Relaxed structures from a DFT study of a Ga vacancy near the interface of Si3N4 on the polar faces of Al0.25Ga0.75N

They can include metastable forms and reference structures, such as a clean host or a free molecule. Learned potentials proposed many of the starting structures, and made any amorphous part.

A periodic cell (Al20Ga54H21N146Si50, charge +3, net moment 2 μB), relaxed in HSE06:
291
Lattice="11.4786 0 0 -0.4415 11.4701 0 -0.3003 -0.2072 23.7841" pbc="T T T"
H 7.286 10.32 0.016
N 10.188 1.199 0.473
N 0.026 6.626 0.536
N 9.17 4.403 0.673
N 6.984 1.976 0.8
N 3.827 2.713 0.824
N 0.741 3.518 0.831
N 6.084 5.024 0.759
N 2.116 8.899 0.843
N 10.552 9.675 0.831
N 4.301 11.072 0.762
N 8.292 7.365 0.915
N 5.233 8.039 0.897
N 1.629 0.411 0.967
N 7.462 10.418 1.005
N 3.073 5.794 1.067
Ga 8.737 2.488 1.232
Al 0.385 1.664 1.347
Ga 10.115 7.858 1.332
Al 9.241 10.966 1.317
Ga 6.531 0.271 1.417
Ga 3.362 0.877 1.422
Ga 5.686 3.182 1.393
Ga 10.933 4.861 1.394
Ga 7.838 5.562 1.437
Ga 1.699 7.105 1.399
Al 0.82 10.189 1.425
Ga 2.534 3.984 1.478
Al 4.843 6.282 1.462
Ga 6.985 8.634 1.534
Ga 3.899 9.336 1.487
N 8.78 2.502 3.25
N 9.216 10.917 3.249
N 0.346 1.746 3.267
N 10.95 4.83 3.311
N 10.088 7.823 3.302
N 0.843 10.055 3.34
N 6.515 0.19 3.37
N 3.483 0.945 3.375
N 5.649 3.307 3.354
N 2.567 4.056 3.397
N 7.808 5.531 3.362
N 4.792 6.309 3.359
N 1.731 7.084 3.362
N 6.93 8.594 3.444
N 3.887 9.308 3.413
Ga 1.676 0.438 3.899
Ga 10.084 1.232 3.932
Ga 6.99 1.996 3.922
Ga 10.528 9.626 3.941
Ga 3.903 2.734 3.989
Ga 0.781 3.502 3.965
Ga 9.182 4.268 3.951
Al 6.078 5.03 3.974
Al 3.028 5.809 3.964
Ga -0.057 6.584 3.992
Ga 8.307 7.322 3.968
Al 5.202 8.073 4.014
Al 2.136 8.844 3.987
Ga 7.433 10.416 3.963
Ga 4.334 11.135 4.031
N 1.682 0.441 5.884
N 10.084 1.21 5.89
N 6.976 1.936 5.901
N 3.879 2.731 5.928
N 0.767 3.514 5.916
N 9.233 4.28 5.907
N 6.09 5.023 5.86
N 2.982 5.82 5.862
N 8.304 7.329 5.908
N 5.182 8.105 5.898
N 2.158 8.823 5.887
N 10.514 9.606 5.934
N 7.398 10.424 5.925
N -0.044 6.531 5.95
N 4.352 11.11 5.985
Al 6.529 0.193 6.529
Ga 8.745 2.476 6.515
Ga 5.656 3.234 6.529
Ga 2.555 4.022 6.531
Al 10.97 4.76 6.513
Ga 7.853 5.536 6.507
Ga 4.763 6.296 6.52
Al 1.712 7.075 6.493
Ga 10.062 7.795 6.516
Ga 6.966 8.613 6.52
Al 3.886 9.347 6.52
Ga 0.848 10.127 6.497
Ga 9.171 10.916 6.501
Ga 3.441 0.945 6.562
Ga 0.37 1.709 6.558
N 6.528 0.19 8.439
N 10.985 4.743 8.406
N 1.714 7.082 8.378
N 3.899 9.311 8.414
N 3.403 0.972 8.529
N 0.397 1.659 8.535
N 8.752 2.464 8.465
N 5.618 3.253 8.488
N 2.596 3.983 8.489
N 7.81 5.525 8.452
N 4.809 6.287 8.473
N 10.029 7.808 8.535
N 6.936 8.593 8.481
N 0.831 10.153 8.52
N 9.188 10.887 8.493
Ga 10.528 9.607 8.791
Ga 9.193 4.277 9.009
Al 6.083 4.998 9.047
Ga -0.042 6.546 8.983
Al 5.19 8.062 9.014
Ga 10.078 1.204 9.139
Ga 6.968 1.975 9.093
Al 3.887 2.733 9.103
Ga 0.838 3.472 9.133
Ga 3.009 5.789 9.094
Ga 2.149 8.828 9.128
Ga 7.404 10.388 9.094
Ga 4.3 11.115 9.065
Al 1.702 0.429 9.177
Ga 8.223 7.299 9.194
N 9.194 4.335 10.94
N 6.134 4.984 10.942
N 0.212 6.416 10.873
N 5.186 8.058 10.898
N 3.906 2.757 11.001
N 2.971 5.827 11.041
N 4.263 11.037 11.009
N 1.683 0.428 11.097
N 10.044 1.245 11.088
N 7.037 1.959 11.065
N 0.826 3.434 11.136
N 2.178 8.819 11.099
N 7.432 10.36 11.057
Ga 10.978 4.777 11.532
Ga 7.866 5.694 11.481
Ga 6.974 8.519 11.464
Ga 6.449 0.151 11.609
Al 8.769 2.585 11.578
Ga 5.672 3.214 11.639
Ga 4.789 6.247 11.558
Al 3.943 9.262 11.606
Ga 3.483 0.973 11.707
Al 0.341 1.661 11.675
Al 1.737 7.094 11.73
Ga 2.608 4.039 11.792
Ga 9.001 11.073 11.949
N 10.521 9.782 12.004
Ga 1.077 10.166 11.989
N 10.8 8.684 12.599
H 3.681 1.122 13.291
H 0.221 1.467 13.251
N 6.095 0.075 13.444
N 8.927 3.011 13.375
N 10.848 5.23 13.434
N 8.239 5.923 13.374
N 5.058 6.109 13.45
N 10.11 7.941 13.397
N 6.981 8.318 13.367
N 1.486 7.151 13.592
N 4.096 8.703 13.553
N 5.565 3.162 13.722
N 2.958 4.305 13.658
N 8.993 0.08 13.872
H 6.538 3.398 13.941
H 0.014 4.546 13.888
Si 9.189 4.632 13.895
Si 8.383 7.533 13.949
H 4.315 9.638 13.935
N 1.668 9.863 13.873
Si 5.505 7.628 14.029
Si -0.086 6.793 14.129
Si 4.557 4.67 14.22
H 0.461 2.665 14.309
Si 2.451 8.372 14.358
H 9.306 11.074 14.42
Si 5.579 1.399 14.475
Si 6.934 11.276 14.535
Si 8.814 1.816 14.601
N 0.558 3.428 14.986
Si 2.188 3.924 15.128
Si 0.944 10.642 15.142
N 7.236 1.468 15.176
N 1.535 0.846 15.388
N 10.704 10.669 15.521
N 9.217 4.382 15.558
N 8.52 7.954 15.635
N 3.388 2.768 15.706
N 5.732 7.689 15.734
N 4.658 0.496 15.784
N 10.102 1.882 15.765
N -0.378 6.815 15.838
N 6.591 10.221 15.791
N 4.708 4.863 15.946
Si 10.622 3.5 16.014
N 2.847 8.06 16.027
Si -0.096 0.836 16.133
Si 3.031 1.213 16.162
H 9.047 5.146 16.198
N 1.95 5.278 16.249
Si 7.062 8.642 16.281
Si 9.823 7.624 16.733
Si 4.418 7.951 16.758
N 1.312 10.048 16.765
Si 5.271 10.898 16.797
H 6.422 2.092 16.937
Si 4.543 3.375 16.854
Si 0.5 5.766 17.012
Si 3.446 5.425 17.056
Si -0.344 10.227 17.155
N 4.27 9.593 17.39
N 11.062 4.248 17.458
Si 2.537 9.18 17.464
N 5.693 2.387 17.591
H 6.814 6.066 17.679
N -0.144 0.341 17.849
N 2.591 1.393 17.797
N 10.315 8.939 17.777
N 9.4 6.462 17.907
N 6.855 0.148 18.034
N 4.083 6.723 17.951
N 7.113 8.788 17.991
N 3.497 4.038 18.062
H 2.039 0.654 18.204
N 0.607 6.773 18.428
H 8.742 2.17 18.546
Si 7.935 6.014 18.633
Si 7.381 10.386 18.729
Si 2.678 2.763 18.804
Si 10.069 3.909 18.911
Si 5.915 1.304 19.016
N 9.659 2.231 18.977
N 8.366 4.457 19.192
Si 10.568 6.536 19.209
N 2.123 8.859 19.187
Si 10.37 0.705 19.273
N 8.989 10.691 19.346
Si 10.116 9.316 19.484
Si 6.511 8.144 19.559
Si 4.285 6.301 19.673
N 4.989 -0.044 19.808
N 1.301 3.054 19.828
Si 1.607 7.286 19.786
N 10.942 5.006 19.929
N 3.814 2.32 19.989
N 5.429 4.928 20.04
N 2.568 5.884 20.124
N 7.505 6.876 20.085
N 4.906 7.946 20.115
N 6.403 2.509 20.23
N 9.899 7.789 20.156
N 6.649 9.77 20.16
Si 7.109 4.081 20.285
N 2.146 0.335 20.354
N -0.017 9.903 20.431
Si 1.727 10.08 20.422
Si 1.138 4.681 20.467
Si 3.778 0.751 20.647
Si 4.899 3.387 20.615
Si 4.792 9.755 20.644
Si 1.133 1.613 20.899
H -0.376 10.714 20.949
N 10.995 0.948 20.994
Si 8.693 7.388 21.309
N 0.697 7.379 21.404
H 0.152 8.24 21.351
N 3.147 9.899 21.515
Si 7.268 10.1 21.761
N 8.377 0.285 22.009
N 7.351 4.34 22.03
N 0.793 4.846 22.196
N 9.545 6.038 22.21
N 8.203 8.749 22.175
H 7.567 0.84 22.302
N 4.075 0.949 22.329
N 4.5 3.664 22.275
N 5.54 10.156 22.25
Si 9.813 1.258 22.362
N 1.667 2.305 22.395
N 10.114 3.043 22.381
H 5.459 6.154 22.408
Si -0.176 6.249 22.475
Si 8.96 4.413 22.681
Si 5.773 4.757 22.777
Si 4.058 10.833 22.791
Si 3.421 2.414 22.879
Si 0.364 3.353 22.882
H 1.871 8.687 23.605
H 10.199 9.45 23.593
H 7.944 7.321 23.688
H 4.978 7.895 23.662

A periodic cell (Al20Ga54H21N146Si50, charge +2, net moment 1 μB), relaxed in HSE06:
291
Lattice="11.4786 0 0 -0.4415 11.4701 0 -0.3003 -0.2072 23.7841" pbc="T T T"
H 7.304 10.308 0.025
N 10.195 1.197 0.478
N 0.034 6.627 0.537
N 9.171 4.405 0.678
N 6.988 1.973 0.81
N 3.83 2.709 0.834
N 0.749 3.518 0.836
N 6.087 5.021 0.77
N 10.558 9.673 0.842
N 4.303 11.07 0.77
N 8.304 7.363 0.925
N 5.24 8.033 0.918
N 2.118 8.892 0.858
N 1.633 0.405 0.978
N 3.096 5.797 0.983
N 7.47 10.413 1.014
Ga 8.741 2.492 1.235
Ga 10.136 7.848 1.337
Al 9.249 10.963 1.325
Ga 6.534 0.265 1.419
Ga 3.364 0.886 1.43
Al 0.401 1.674 1.35
Ga 5.684 3.185 1.396
Ga 10.948 4.864 1.392
Ga 7.83 5.562 1.441
Ga 1.782 7.041 1.373
Al 0.832 10.178 1.433
Ga 2.575 4.082 1.458
Al 4.762 6.26 1.459
Ga 6.982 8.621 1.54
Ga 3.9 9.322 1.492
N 0.349 1.743 3.272
N 8.785 2.501 3.255
N 10.957 4.829 3.313
N 10.092 7.823 3.31
N 9.222 10.917 3.258
N 6.52 0.188 3.375
N 3.49 0.938 3.384
N 5.655 3.305 3.362
N 2.569 4.034 3.409
N 7.818 5.528 3.369
N 4.823 6.314 3.385
N 1.723 7.094 3.38
N 3.894 9.306 3.424
N 0.847 10.057 3.352
N 6.94 8.596 3.453
Ga 1.681 0.437 3.894
Ga 10.091 1.233 3.93
Ga 6.992 1.996 3.918
Ga 9.193 4.27 3.946
Al 3.037 5.809 3.907
Ga 10.535 9.622 3.94
Ga 3.898 2.736 3.984
Ga 0.798 3.503 3.956
Al 6.082 5.036 3.974
Ga -0.039 6.586 3.986
Ga 8.313 7.319 3.964
Al 5.211 8.062 4.016
Al 2.139 8.833 3.985
Ga 7.437 10.413 3.961
Ga 4.337 11.127 4.031
N 2.991 5.817 5.846
N 1.688 0.439 5.886
N 10.091 1.212 5.894
N 6.982 1.932 5.903
N 3.886 2.723 5.934
N 0.771 3.511 5.919
N 9.239 4.279 5.909
N 6.1 5.015 5.867
N 8.308 7.326 5.911
N 5.192 8.107 5.907
N 2.168 8.825 5.895
N 10.519 9.604 5.945
N 7.403 10.423 5.928
N -0.041 6.527 5.956
N 4.358 11.107 5.993
Al 6.534 0.192 6.527
Ga 8.748 2.479 6.505
Ga 5.659 3.229 6.523
Ga 2.563 4.025 6.51
Al 10.977 4.758 6.508
Ga 7.857 5.533 6.502
Ga 4.765 6.293 6.502
Al 1.722 7.068 6.474
Ga 10.067 7.786 6.507
Ga 6.972 8.61 6.518
Al 3.894 9.343 6.52
Ga 0.858 10.124 6.487
Ga 9.173 10.919 6.492
Ga 3.445 0.941 6.561
Ga 0.381 1.71 6.551
N 6.534 0.188 8.442
N 10.991 4.742 8.408
N 1.724 7.077 8.373
N 3.908 9.306 8.42
N 3.401 0.96 8.537
N 0.411 1.656 8.536
N 8.754 2.47 8.459
N 5.62 3.246 8.49
N 2.604 3.978 8.482
N 7.813 5.524 8.452
N 4.819 6.288 8.469
N 10.032 7.803 8.535
N 6.948 8.593 8.484
N 0.834 10.143 8.518
N 9.192 10.894 8.49
Ga 10.527 9.605 8.75
Ga 9.198 4.281 9.003
Al 6.085 4.993 9.038
Ga -0.033 6.546 8.97
Al 5.205 8.06 9.017
Ga 10.086 1.217 9.113
Ga 6.973 1.974 9.087
Al 3.887 2.723 9.096
Ga 0.846 3.472 9.123
Ga 3.023 5.782 9.074
Ga 2.155 8.823 9.121
Ga 7.411 10.386 9.092
Ga 4.306 11.111 9.062
Al 1.7 0.411 9.184
Ga 8.228 7.294 9.193
N 9.2 4.351 10.936
N 6.131 4.973 10.935
N 0.226 6.426 10.868
N 5.216 8.062 10.906
N 3.9 2.733 10.999
N 2.994 5.81 11.026
N 4.275 11.031 11.008
N 1.658 0.373 11.113
N 10.057 1.3 11.057
N 7.045 1.962 11.064
N 0.833 3.439 11.134
N 2.192 8.805 11.101
N 7.462 10.372 11.058
Ga 10.985 4.788 11.531
Ga 7.858 5.694 11.473
Ga 7.019 8.53 11.501
Ga 6.463 0.15 11.604
Al 8.773 2.607 11.565
Ga 5.666 3.205 11.631
Ga 4.807 6.248 11.551
Al 3.96 9.258 11.599
Ga 3.471 0.944 11.705
Al 0.351 1.663 11.666
Al 1.781 7.071 11.703
Ga 2.616 4.026 11.782
Ga 9.042 11.135 11.886
Ga 1.062 10.101 12.046
N 10.539 9.79 12.098
N 9.765 8.965 12.692
H 0.213 1.475 13.241
H 3.659 1.098 13.286
N 6.099 0.069 13.44
N 8.96 2.999 13.366
N 10.824 5.294 13.425
N 8.155 5.847 13.388
N 5.029 6.106 13.449
N 10.021 7.927 13.426
N 6.972 8.273 13.392
N 1.474 7.206 13.549
N 2.947 4.306 13.649
N 4.096 8.709 13.555
N 5.559 3.156 13.723
N 9.004 0.087 13.844
H 6.53 3.404 13.939
H -0.001 4.626 13.894
Si 9.181 4.62 13.889
H 4.329 9.643 13.931
N 1.67 9.865 13.905
Si 8.341 7.437 13.993
Si 5.489 7.616 14.034
Si -0.092 6.873 14.098
Si 4.545 4.664 14.218
H 0.44 2.69 14.275
Si 2.462 8.385 14.364
H 9.315 11.071 14.383
Si 5.594 1.394 14.473
Si 6.947 11.268 14.521
Si 8.83 1.805 14.586
N 0.541 3.453 14.955
Si 2.173 3.93 15.117
N 7.251 1.463 15.163
Si 0.935 10.646 15.162
N 1.527 0.85 15.392
N 10.698 10.671 15.532
N 9.214 4.38 15.552
N 3.372 2.774 15.699
N 5.711 7.687 15.739
N 8.483 7.911 15.664
N 4.659 0.503 15.777
N 10.106 1.884 15.763
N -0.381 6.853 15.817
N 6.594 10.22 15.785
N 4.698 4.865 15.942
Si 10.621 3.505 16.004
N 2.835 8.059 16.029
Si -0.101 0.838 16.143
Si 3.028 1.219 16.157
H 9.037 5.144 16.19
N 1.941 5.289 16.233
Si 7.043 8.636 16.288
Si 9.811 7.627 16.738
Si 4.53 3.378 16.85
Si 4.404 7.951 16.765
N 1.304 10.053 16.781
Si 5.271 10.902 16.793
H 6.418 2.103 16.941
Si 0.492 5.785 16.996
Si 3.433 5.427 17.053
Si -0.354 10.231 17.168
N 11.063 4.256 17.442
N 4.26 9.598 17.382
Si 2.529 9.182 17.474
N 5.68 2.391 17.586
H 6.818 6.073 17.673
N 2.592 1.391 17.793
N 10.295 8.945 17.779
N -0.149 0.346 17.856
N 9.405 6.459 17.907
N 6.843 0.153 18.033
N 4.07 6.722 17.953
N 7.094 8.795 17.995
N 3.48 4.038 18.053
H 2.059 0.644 18.209
N 0.603 6.784 18.416
H 8.718 2.177 18.596
Si 7.934 6.017 18.632
Si 7.368 10.392 18.733
Si 2.677 2.76 18.806
Si 10.064 3.916 18.899
Si 5.894 1.31 19.019
N 9.66 2.238 18.968
N 8.361 4.458 19.187
Si 10.57 6.539 19.21
N 2.121 8.859 19.192
Si 10.364 0.711 19.281
N 8.978 10.698 19.347
Si 10.102 9.319 19.49
Si 6.505 8.145 19.566
Si 4.278 6.296 19.678
N 4.981 -0.049 19.809
N 1.305 3.049 19.83
Si 1.602 7.283 19.788
N 10.942 5.006 19.912
N 3.833 2.31 19.969
N 5.423 4.924 20.029
N 2.56 5.879 20.116
N 7.501 6.877 20.083
N 4.899 7.945 20.116
N 6.41 2.509 20.225
N 9.89 7.79 20.154
N 6.642 9.771 20.164
Si 7.108 4.085 20.291
N 2.141 0.336 20.354
N -0.025 9.907 20.427
Si 1.722 10.08 20.429
Si 1.129 4.676 20.47
Si 4.903 3.383 20.62
Si 3.774 0.748 20.654
Si 4.785 9.756 20.652
Si 1.13 1.613 20.907
H -0.382 10.72 20.943
N 10.991 0.947 20.996
Si 8.691 7.383 21.314
H 0.142 8.231 21.343
N 0.688 7.373 21.392
N 3.141 9.901 21.518
Si 7.262 10.102 21.767
N 8.374 0.285 22.015
N 7.346 4.344 22.032
N 0.769 4.837 22.18
N 9.543 6.037 22.206
N 8.199 8.75 22.17
H 7.566 0.838 22.317
N 4.068 0.949 22.332
N 4.507 3.651 22.272
N 5.533 10.159 22.252
Si 9.81 1.26 22.377
N 1.668 2.303 22.397
N 10.107 3.039 22.383
H 5.454 6.148 22.406
Si -0.173 6.245 22.49
Si 8.956 4.411 22.687
Si 5.76 4.757 22.797
Si 4.053 10.835 22.803
Si 3.421 2.418 22.897
Si 0.366 3.354 22.895
H 1.881 8.679 23.621
H 10.21 9.449 23.603
H 7.954 7.313 23.699
H 4.968 7.87 23.682

A periodic cell (Al20Ga54H21N146Si50, charge +3), relaxed in HSE06:
291
Lattice="11.4786 0 0 -0.4415 11.4701 0 -0.3003 -0.2072 23.7841" pbc="T T T"
H 7.295 10.301 0.03
N 10.198 1.198 0.474
N 0.038 6.629 0.536
N 9.174 4.405 0.679
N 6.992 1.977 0.811
N 3.834 2.711 0.833
N 0.753 3.519 0.834
N 6.093 5.023 0.77
N 2.126 8.896 0.844
N 10.561 9.674 0.839
N 4.307 11.074 0.77
N 8.307 7.366 0.935
N 5.248 8.038 0.923
N 1.638 0.41 0.976
N 3.103 5.798 0.978
N 7.47 10.413 1.018
Ga 8.746 2.492 1.226
Al 0.405 1.677 1.344
Ga 10.141 7.849 1.333
Al 9.251 10.967 1.311
Ga 6.535 0.27 1.412
Ga 3.369 0.89 1.424
Ga 5.685 3.187 1.388
Ga 10.954 4.864 1.38
Ga 7.834 5.564 1.441
Al 4.768 6.263 1.448
Ga 1.791 7.045 1.356
Al 0.839 10.181 1.417
Ga 2.578 4.084 1.45
Ga 6.988 8.624 1.548
Ga 3.903 9.327 1.485
N 9.226 10.928 3.246
N 0.354 1.749 3.268
N 8.788 2.504 3.251
N 10.964 4.83 3.301
N 10.096 7.828 3.32
N 0.857 10.064 3.338
N 6.521 0.197 3.373
N 3.495 0.945 3.381
N 5.657 3.31 3.359
N 2.574 4.04 3.405
N 7.824 5.535 3.383
N 4.828 6.321 3.379
N 1.736 7.103 3.364
N 3.898 9.314 3.419
N 6.948 8.602 3.473
Ga 1.687 0.445 3.88
Ga 10.098 1.242 3.921
Ga 6.994 2.006 3.908
Ga 0.805 3.508 3.95
Ga 9.209 4.268 3.927
Al 3.042 5.814 3.895
Ga 10.545 9.641 3.91
Ga 7.445 10.434 3.94
Ga 3.9 2.742 3.978
Al 6.078 5.04 3.96
Ga -0.019 6.582 3.957
Ga 8.32 7.324 3.966
Al 5.204 8.068 4.001
Al 2.144 8.839 3.974
Ga 4.34 11.135 4.025
N 3.001 5.825 5.841
N 1.694 0.455 5.877
N 10.098 1.22 5.89
N 6.985 1.947 5.904
N 3.887 2.732 5.934
N 0.776 3.521 5.915
N 9.254 4.275 5.897
N 6.089 5.02 5.862
N -0.014 6.52 5.919
N 5.18 8.117 5.9
N 2.169 8.833 5.887
N 10.533 9.634 5.911
N 7.407 10.453 5.918
N 8.315 7.335 5.97
N 4.361 11.117 5.993
Ga 7.854 5.481 6.434
Ga 10.151 7.812 6.418
Ga 6.936 8.664 6.443
Al 6.531 0.213 6.522
Ga 0.39 1.724 6.547
Ga 8.757 2.478 6.499
Ga 5.652 3.232 6.518
Ga 2.564 4.036 6.508
Al 10.99 4.77 6.511
Ga 4.761 6.302 6.503
Al 1.732 7.073 6.473
Al 3.885 9.357 6.518
Ga 0.871 10.144 6.471
Ga 9.185 10.93 6.478
Ga 3.445 0.952 6.555
N 6.536 0.202 8.446
N 10.987 4.757 8.405
N 7.817 5.514 8.442
N 1.73 7.087 8.362
N 10.097 7.827 8.436
N 3.917 9.317 8.423
N 3.403 0.972 8.536
N 0.415 1.67 8.534
N 8.756 2.478 8.458
N 5.62 3.265 8.493
N 2.603 3.994 8.481
N 4.829 6.308 8.479
N 6.947 8.623 8.478
N 0.844 10.161 8.504
N 9.199 10.899 8.486
Ga 8.296 7.323 8.562
Ga 10.548 9.622 8.733
Ga 9.221 4.279 9.008
Al 6.077 5.011 9.029
Al 5.205 8.075 9.019
Ga 10.099 1.226 9.106
Ga 6.976 1.995 9.078
Al 3.876 2.736 9.09
Ga 0.842 3.493 9.137
Ga 3.01 5.798 9.085
Ga -0.004 6.546 9.076
Ga 2.147 8.826 9.112
Ga 7.424 10.42 9.083
Ga 4.3 11.124 9.06
Al 1.7 0.424 9.184
N 9.2 4.31 10.944
N 6.1 4.988 10.939
N 0.063 6.567 10.922
N 5.222 8.095 10.923
N 3.871 2.738 10.995
N 3 5.837 11.033
N 4.27 11.04 11.014
N 1.647 0.372 11.117
N 10.07 1.286 11.053
N 7.042 2.004 11.065
N 0.814 3.455 11.139
N 2.165 8.808 11.087
N 7.464 10.456 11.063
Ga 11.008 4.904 11.509
Ga 6.431 0.237 11.607
Al 8.808 2.565 11.579
Ga 5.607 3.177 11.642
Ga 4.768 6.269 11.581
Al 1.656 7.054 11.642
Al 3.889 9.27 11.605
Ga 3.441 0.946 11.71
Al 0.359 1.685 11.67
Ga 7.764 5.267 11.702
Ga 6.751 8.875 11.712
Ga 2.583 4.058 11.781
Ga 9.076 11.149 11.921
Ga 1.033 10.085 12.046
N 10.514 9.777 12.108
N 9.742 8.938 12.685
H 0.196 1.465 13.241
H 3.681 1.102 13.287
N 6.112 0.055 13.441
N 8.955 2.996 13.379
N 8.174 5.812 13.437
N 10.009 7.911 13.425
N 6.959 8.221 13.408
N 10.836 5.273 13.452
N 5.051 6.07 13.457
N 1.474 7.19 13.539
N 4.096 8.683 13.558
N 5.553 3.137 13.718
N 2.941 4.29 13.652
N 9.009 0.084 13.862
H 6.524 3.375 13.943
H 0.026 4.609 13.901
Si 9.241 4.597 13.944
N 1.674 9.852 13.897
Si 8.356 7.425 14.005
H 4.322 9.608 13.958
Si -0.084 6.862 14.094
Si 5.462 7.574 14.073
Si 4.533 4.636 14.229
H 0.444 2.667 14.295
Si 2.448 8.359 14.36
H 9.322 11.071 14.408
Si 5.576 1.374 14.485
Si 6.952 11.273 14.541
Si 8.828 1.805 14.611
N 0.546 3.425 14.978
Si 2.174 3.916 15.126
N 7.242 1.46 15.17
Si 0.939 10.63 15.158
N 1.531 0.835 15.387
N 10.699 10.657 15.528
N 9.218 4.348 15.595
N 3.383 2.759 15.697
N 8.481 7.898 15.667
N 4.655 0.482 15.78
N 10.108 1.867 15.775
N -0.382 6.844 15.817
N 5.712 7.669 15.758
N 6.589 10.203 15.781
N 4.7 4.852 15.946
Si 10.638 3.479 16.038
N 2.837 8.047 16.027
Si -0.095 0.821 16.145
Si 3.025 1.206 16.162
H 9.052 5.115 16.235
N 1.944 5.279 16.235
Si 7.044 8.625 16.302
Si 9.817 7.616 16.744
Si 4.397 7.938 16.779
N 1.303 10.038 16.777
Si 5.269 10.886 16.804
H 6.423 2.093 16.947
Si 4.532 3.365 16.858
Si 0.496 5.779 17.001
Si 3.433 5.415 17.06
Si -0.354 10.217 17.167
N 4.258 9.585 17.388
N 11.08 4.248 17.461
Si 2.525 9.172 17.479
N 5.681 2.376 17.589
H 6.821 6.062 17.68
N 2.586 1.385 17.793
N 10.292 8.936 17.78
N -0.145 0.333 17.855
N 9.407 6.447 17.909
N 6.843 0.14 18.033
N 4.069 6.709 17.959
N 7.097 8.786 18.002
N 3.48 4.026 18.055
H 2.05 0.64 18.209
N 0.605 6.781 18.418
H 8.718 2.175 18.616
Si 7.937 6.008 18.64
Si 7.372 10.384 18.74
Si 2.676 2.751 18.811
Si 10.071 3.91 18.914
Si 5.896 1.299 19.024
N 9.668 2.232 18.968
N 8.367 4.449 19.195
Si 10.573 6.534 19.215
N 2.121 8.853 19.194
Si 10.369 0.703 19.282
N 8.981 10.692 19.348
Si 10.104 9.313 19.493
Si 6.506 8.136 19.575
Si 4.28 6.287 19.687
N 4.983 -0.058 19.81
N 1.306 3.044 19.834
Si 1.604 7.277 19.792
N 10.947 5.005 19.922
N 3.837 2.301 19.968
N 5.426 4.915 20.03
N 2.562 5.872 20.12
N 7.504 6.87 20.089
N 4.9 7.937 20.119
N 6.413 2.499 20.227
N 9.89 7.784 20.156
N 6.645 9.764 20.169
Si 7.111 4.076 20.295
N 2.143 0.33 20.354
N -0.023 9.901 20.428
Si 1.723 10.075 20.431
Si 1.135 4.673 20.475
Si 4.907 3.375 20.621
Si 3.776 0.74 20.655
Si 4.786 9.748 20.657
Si 1.132 1.607 20.91
H -0.381 10.714 20.946
N 10.994 0.942 20.997
Si 8.694 7.379 21.319
H 0.146 8.23 21.345
N 0.691 7.37 21.393
N 3.143 9.897 21.521
Si 7.265 10.097 21.772
N 8.377 0.28 22.015
N 7.348 4.338 22.034
N 0.774 4.835 22.184
N 9.545 6.035 22.21
N 8.201 8.744 22.178
H 7.566 0.837 22.303
N 4.071 0.946 22.332
N 4.51 3.649 22.273
N 5.535 10.153 22.256
Si 9.811 1.257 22.372
N 1.67 2.3 22.398
N 10.109 3.037 22.382
H 5.46 6.148 22.405
Si -0.171 6.243 22.488
Si 8.958 4.409 22.686
Si 5.764 4.756 22.795
Si 4.055 10.833 22.802
Si 3.424 2.416 22.895
Si 0.369 3.352 22.892
H 1.894 8.685 23.608
H 10.21 9.444 23.6
H 7.954 7.32 23.708
H 4.985 7.882 23.687
